crystal & space group & theory & θ$_{D}$^el [K] \\
\hline
Ti$_{5}$NbRu$_{6}$ & Immm & DFT (PBEsol) & 483.8 \\
PdTl2F6 & P-3m1 & DFT (LDA) & 204.3 \\
TaRh$_{3}$ & R$\bar{3}$m & DFT (r2SCAN) & 471.6 \\
BaPt$_{2}$InSn & P2$_{1}$/m & DFT (PBEsol) & 154.6 \\
Pd$_{3}$In & Fmmm & DFT (r2SCAN) & 277.9 \\
ordered CdSe$_{0.125}$Te$_{0.875}$ & Pmm2 & SevenNet-0 (machine-learned potential) & 138.9 \\
V$_{4}$NiGa & Cmmm & DFT (PBEsol) & 467.4 \\
Mg$_{2}$Hg$_{4}$S$_{2}$TeSe$_{3}$ & P1 & DFT (r2SCAN) & 170.7 \\
Co$_{2}$Ni$_{5}$Ir & I4/mmm & PET-OMat-S (machine-learned potential) & 445.9 \\
Sr$_{6}$N$_{2}$BiSb & Fm$\bar{3}$m & DFT (LDA) & 311.2 \\
MgPbSe2 & R3m & DFT (PBEsol) & 225.2 \\
CoSbP & P2$_{1}$/c & PET-OMat-S+D3(BJ) (machine-learned potential) & 439.0 \\